[r2SCAN] Ca2LaAg3 (Cmmm): density of states at the Fermi level = 0.67 per eV per atom
[r2SCAN] BaRhSn4 (Cmcm): density of states at the Fermi level = 0.41 per eV per atom